Computed values

1. orthorhombic VHf2Si2Ge (Cmmm): DFT-HSE06 near-Fermi-level density of states (DOS, window half-width ≈ 0.4 eV) 0.446 states/eV per atom
2. HfTi2Si2 (P4/mbm), neutral Hf-on-Ti antisite, 30-atom cell: DFT-HSE06 near-Fermi-level density of states (DOS, window half-width ≈ 0.4 eV) 0.521 states/eV per atom
3. tetragonal AlGa4Zn3Ca2 (P-4m2), neutral vacant zinc site (Va_Zn) (5-fold site), cell size N_atoms = 40: DFT-r2SCAN near-Fermi-level density of states (DOS, window half-width ≈ 0.4 eV) 0.300 states/eV per atom
4. hexagonal MoHf2N3 (P-6m2), neutral vacant nitrogen site (Va_N) (site 2 of 3), cell size N_atoms = 48: DFT-HSE06 near-Fermi-level density of states (DOS, window half-width ≈ 0.4 eV) 0.384 states/eV per atom
5. tetragonal BiCoLa2Ca (P4/mmm), neutral vacant lanthanum site (Va_La), cell size N_atoms = 30: r2SCAN+rVV10 near-Fermi-level density of states (DOS, window half-width ≈ 0.4 eV) 0.543 states/eV per atom
6. AlZr3C2 MAX phase: OFR2 near-Fermi-level density of states (DOS, window half-width ≈ 0.4 eV) 0.296 states/eV per atom
7. trigonal Al3In3N2As4 (P3m1), neutral vacant indium site (Va_In) (next to 3 N), cell size N_atoms = 36: HSEsol near-Fermi-level density of states (DOS, window half-width ≈ 0.4 eV) 0.271 states/eV per atom
8. Ca2Cr2O5 (Cm), Co substituting for Cr (4-fold site), 1 in 8: DFT-PBEsol (remark: not the ground state; doubtful: it relaxed to a cell whose proportions differ from the given one's by over 8%) near-Fermi-level density of states (DOS, window half-width ≈ 0.4 eV) 0.386 states/eV per atom, spin polarisation in the vicinity of the Fermi level 62.33 %, total magnetization of the cell 22.99 Bohr magnetons, largest on-site spin moment 2.343 Bohr magnetons
9. rhombohedral AlZn3Mg2 (R-3m), copper substitutional on zinc (Cu_Zn), 1 out of 12: DFT-PBEsol near-Fermi-level density of states (DOS, window half-width ≈ 0.4 eV) 0.323 states/eV per atom
10. Nb2RhAl3 (P63/mmc), neutral Nb-on-Al antisite, 36-atom cell: DFT-r2SCAN near-Fermi-level density of states (DOS, window half-width ≈ 0.4 eV) 0.546 states/eV per atom
11. tetragonal Pd5LaCaP2 (P4/mmm), yttrium substitutional on lanthanum (Y_La), 1 out of 4: DFT-HSE06 near-Fermi-level density of states (DOS, window half-width ≈ 0.4 eV) 0.163 states/eV per atom
12. rhombohedral Zn4AgAu3 (R-3m), neutral vacant zinc site (Va_Zn) (14-fold site), cell size N_atoms = 32: DFT-HSE06 near-Fermi-level density of states (DOS, window half-width ≈ 0.4 eV) 0.212 states/eV per atom
13. trigonal Ga4Zr8CN3 (P-3m1), neutral vacant zirconium site (Va_Zr) (site 3 of 4), cell size N_atoms = 48: DFT-HSE06 near-Fermi-level density of states (DOS, window half-width ≈ 0.4 eV) 0.298 states/eV per atom
14. trigonal VMnCsCl6 (P312), neutral oxygen interstitial defect (O_i), cell size N_atoms = 27: DFT-HSE06 near-Fermi-level density of states (DOS, window half-width ≈ 0.4 eV) 0.304 states/eV per atom, spin polarisation in the vicinity of the Fermi level 100 %, total magnetization of the cell 19 Bohr magnetons, largest on-site spin moment 4.596 Bohr magnetons
15. tetragonal AlPd3 (P4/mbm), neutral hydrogen interstitial defect (H_i), cell size N_atoms = 32: DFT-HSE06 near-Fermi-level density of states (DOS, window half-width ≈ 0.4 eV) 0.324 states/eV per atom
16. hexagonal CoHfGe (P-62c), manganese substitutional on cobalt (Mn_Co) (next to 6 Ge and 3 Hf), 1 out of 12: DFT-PBEsol near-Fermi-level density of states (DOS, window half-width ≈ 0.4 eV) 0.462 states/eV per atom, spin polarisation in the vicinity of the Fermi level -5.34 %, largest on-site spin moment 1.129 Bohr magnetons